First-principles data

optB88-vdW//rev-vdW-DF2 run on reaction HF* + O* → OH* + F* on Mo(110) (remark: the same calculation in rev-vdW-DF2 missed its lab check; the top lies below the separated reactants or products) finished: ΔE‡ from the separately adsorbed reactants = -0.03 eV
RPBE//rev-vdW-DF2 run on elementary step Rh(CH2CHCH2)3* + O* → Rh(CH2CHCH2)2(CH2CHCH)* + OH* on Rh(211) finished: ΔE‡ from the separately adsorbed reactants = 1.44 eV
RPBE//rev-vdW-DF2 run on elementary step CH2CO* + O* → CHCO* + OH* on Ru(10-15) (remark: a lower path, on which other bonds change too, may exist) finished: ΔE‡ from the separately adsorbed reactants = 1.75 eV